{"formula": "FeCoGe₂", "sg": "P2₁, No. 4", "xc": "r2SCAN", "K_0 [GPa]": 143}
{"formula": "Nd₃Ni₂TaO₉", "sg": "P2₁/c, No. 14", "xc": "r2SCAN+U", "K_0 [GPa]": 168}
{"formula": "Co₂NiPt", "sg": "P4₂/mmc, No. 131", "xc": "r2SCAN", "K_0 [GPa]": 221}
{"formula": "Li₃MgNiO₂F₃", "sg": "P2/m, No. 10", "xc": "r2SCAN", "K_0 [GPa]": 109}